Simulation summary

Formula  Case  Functional  Remark  Infrared intensity (per cell, summed over both in-plane directions) [km/mol]
OH-terminated α-cristobalite SiO2(101) with 4.9 single Si-OH groups per nm²  band of the Si-O stretch of OH bonded to Hf and Si (mixed with the torsion of OH bonded to Si; 2 modes per cell) at the reacting site after the step O-HfCl3* + H2O → O-HfCl2(OH)* + HCl (earlier: HfCl4 binds at O-H and loses Cl as HCl), supercell cross-section 1.6 nm²  PBEsol  not checked against measurements; the product may have lower forms; rough, from few k-points  330